Calculated properties

Compound	Symmetry	Method	Calculated band gap [eV]
La3V2N6	I4/mmm	HSE06	0.00
Sr2P2O7	C2/m	r2SCAN	5.56